DFT results

* andalusite (Al2SiO5), Sn incorporated on the Al sublattice (5-fold site), 1 in every 8 substituted: PBE (remark: doubtful) net μ_spin per cell 0.500 μ_B, largest local spin magnetic moment μ_spin 0.176 μ_B
* beta-manganese pyrovanadate, Ti incorporated on the vanadium sublattice, 25% Ti-doped: PBE net μ_spin per cell 19 μ_B, largest local spin magnetic moment μ_spin 4.298 μ_B
* La3ScO6 (R3), Zr substituting for La (site 3 of 3), 1 in 9: PBEsol net μ_spin per cell 1 μ_B, largest local spin magnetic moment μ_spin 0.342 μ_B
* gallium selenide (GaSe), neutral Ga vacancy defect (site 1 of 3) in a sheet, 36-atom simulation cell: PBE (remark: doubtful) net μ_spin per cell 0.491 μ_B, largest local spin magnetic moment μ_spin 0.189 μ_B
* ordered Ge1.5Si1.5N4 (C2, No. 5), neutral Ge vacancy defect (site 1 of 2), 28-atom simulation cell: PBE+D3(BJ) net μ_spin per cell 4 μ_B, largest local spin magnetic moment μ_spin 0.468 μ_B
* Sn2GeSi3N8 (Imm2), neutral F interstitial, 28-atom cell: TPSS (remark: doubtful) net μ_spin per cell 0.473 μ_B, largest local spin magnetic moment μ_spin 0.043 μ_B
* B2Al3P4As (R3m, No. 160), Ge incorporated on the P sublattice (site 2 of 4), 1 in every 16 substituted: HSE06 (remark: doubtful) net μ_spin per cell 0.000 μ_B, largest local spin magnetic moment μ_spin 0.000 μ_B
* Mg2CdZnS4 (R3m), Cl substituting for S (next to 3 Mg and 1 Zn), 1 in 16: PBEsol (remark: doubtful: the moment doesn't fit the electron count, so bands are partly filled on this k-mesh) net μ_spin per cell 0.586 μ_B, largest local spin magnetic moment μ_spin 0.085 μ_B